With ωB97M-V//r²SCAN+rVV10, we obtain for the ligand transfer F* + SiBr4 → Br* + SiFBr3, which hands Br to a top Zn atom (originally bonded to 5 F) on ZnF2(110) surface (surface area of 1.65 nm² per cell) (remark: not checked against measurements) an energy of the most strongly bound state found relative to the separated reactants of -1.82 eV and a reaction energy from the deepest bound state found to the separated products of 0.84 eV.

Calculations on the ligand transfer F* + AlCl2(CH3) → Cl* + AlFCl(CH3), which hands Cl to a top Mg atom (originally bonded to 5 F) on MgF2(110) surface (surface area of 1.58 nm² per cell) with RPBE//r²SCAN+rVV10 (remark: not checked against measurements) yield an energy of the most strongly bound state found relative to the separated reactants of -0.94 eV.

Calculations on the ligand transfer F* + TiCl4 → Cl* + TiFCl3, which hands Cl to a top Y atom (originally bonded to 8 F) on YF3(010) (1.66 nm² cell) with rev-vdW-DF2//r²SCAN+rVV10 (remark: not checked against measurements) yield an energy of the most strongly bound state found relative to the separated reactants of -0.95 eV and a reaction energy from the deepest bound state found to the separated products of 0.90 eV.

With r²SCAN+rVV10, we obtain for the ligand transfer F* + Hhfac → hfac* + HF, which hands hfac to a top Hf atom (originally bonded to 6 F) on HfF4(-111) (1.78 nm² cell) (remark: not checked against measurements) an energy of the most strongly bound state found relative to the separated reactants of -1.64 eV and a reaction energy from the deepest bound state found to the separated products of 1.00 eV.

With ωB97M-V//r²SCAN+rVV10, we obtain for the ligand transfer F* + SiBr(CH3)3 → Br* + SiF(CH3)3, which hands Br to a top Ga atom (originally bonded to 3 F and 2 O) on fluorinated β-Ga2O3(010), with 11.6 F per nm² (1.37 nm² cell) (remark: not checked against measurements; the surface is metastable, as it has a lower form) an energy of the most strongly bound state found relative to the separated reactants of -2.15 eV.

With r²SCAN+rVV10, we obtain for the ligand transfer F* + AlCl3 → Cl* + AlFCl2, which hands Cl to a top Hf atom (originally bonded to 5 F and 3 O) on fluorinated (-111) surface of monoclinic HfO2 with 18.3 F atoms per nm² (surface area of 1.31 nm² per cell) (remark: not checked against measurements; the starting site has a lower form; the surface is metastable, as it has a lower form) an energy of the most strongly bound state found relative to the separated reactants of -1.79 eV.

With RPBE//r²SCAN+rVV10, we obtain for the ligand transfer F* + SiCl(CH3)3 → Cl* + SiF(CH3)3, which hands Cl to a top Al atom (originally bonded to 4 F and 2 O) on non-crystalline AlOF (surface area of 1.39 nm² per cell) (remark: not checked against measurements; one site of one small amorphous model; the starting site has a lower form) an energy of the most strongly bound state found relative to the separated reactants of -0.73 eV and a reaction energy from the deepest bound state found to the separated products of 0.82 eV.

Calculations on the ligand transfer F* + AlCl3 → Cl* + AlFCl2, which hands Cl to a top In atom (originally bonded to 6 F) on InF3(01-12) surface (surface area of 1.17 nm² per cell) with RPBE//r²SCAN+rVV10 (remark: not checked against measurements) yield an energy of the most strongly bound state found relative to the separated reactants of -1.68 eV and a reaction energy from the deepest bound state found to the separated products of 1.25 eV.

With RPBE//r²SCAN+rVV10, we obtain for the ligand transfer F* + BCl3 → Cl* + BFCl2, which hands Cl to a top Zn atom (originally bonded to 4 F and 1 O; already with 1 Cl in place of as many F) on fluorinated wz-ZnO(10-10), 11.9 F nm⁻² (surface area of 1.34 nm² per cell) (remark: not checked against measurements; the surface is metastable, as it has a lower form) an energy of the most strongly bound state found relative to the separated reactants of -0.62 eV and a reaction energy from the deepest bound state found to the separated products of -0.22 eV.

With rev-vdW-DF2//r²SCAN+rVV10, we obtain for the ligand transfer F* + BBr3 → Br* + BFBr2, which hands Br to a top Ga atom (originally bonded to 5 F) on GaF3(01-12) at its fivefold site (2.01 nm² cell) (remark: not checked against measurements) an energy of the most strongly bound state found relative to the separated reactants of -2.08 eV and a reaction energy from the deepest bound state found to the separated products of 1.08 eV.

With RPBE//r²SCAN+rVV10, we obtain for the ligand transfer F* + HCl → Cl* + HF, which hands Cl to a top La atom (originally bonded to 9 F) on LaF3(0001) surface (surface area of 1.33 nm² per cell) (remark: not checked against measurements) an energy of the most strongly bound state found relative to the separated reactants of -0.29 eV and a reaction energy from the deepest bound state found to the separated products of 0.35 eV.

With r²SCAN+rVV10, we obtain for the ligand transfer F* + BCl3 → Cl* + BFCl2, which hands Cl to a top Al atom (originally bonded to 5 F; already with 1 Cl in place of as many F) on five-coordinate site of α-AlF3(01-12) (surface area of 1.92 nm² per cell) (remark: not checked against measurements) an energy of the most strongly bound state found relative to the separated reactants of -1.47 eV.